Computed values

PBEsol gives a neutral missing Ga atom in a sheet of GaSe (supercell of 36 atoms, under gallium-rich conditions) a formation energy of 2.76 eV. r2SCAN+SOC predicts that a neutral Se antisite on the Sc site (next to 4 As and 2 Se) in AsSc2Se [P4/mmm] (vs. pure elements, 32 atoms/cell) has a formation energy of 5.78 eV. SG4 predicts that a neutral missing Nb atom in Mo2N4NbRu [P3m1] (vs. pure elements, 32 atoms/cell) has a formation energy of 2.89 eV. r²SCAN predicts that a neutral missing Ga atom (site 1 of 2) in ordered In0.375Ga0.25Al0.375N [Cmm2] (vs. pure elements, 32 atoms/cell) (remark: doubtful: the cell, or its vacuum, may be too small for this result) has a formation energy of 6.19 eV. PBEsol gives a neutral As-on-Fe antisite in FeZrAs2 [P4/nmm] (32-atom cell, from the pure elements) a formation energy of 2.66 eV. r²SCAN gives a neutral Se interstitial in ordered Hf0.5Ti0.5Se1.5Te0.5 [P2_1/m] (vs. pure elements, 24 atoms/cell) (remark: doubtful: it includes the strain energy of another functional's geometry) a formation energy of 1.61 eV. r2SCAN+rVV10 predicts that a neutral O interstitial in LaScGe2O7 [C2] (33-atom cell, from the pure elements) has a formation energy of 1.19 eV. optB88-vdW gives a neutral Rh antisite on the Hf site in Hf2Rh3Y [P4/mmm] (vs. pure elements, 24 atoms/cell) (remark: doubtful: it includes the strain energy of another functional's geometry) a formation energy of 1.57 eV.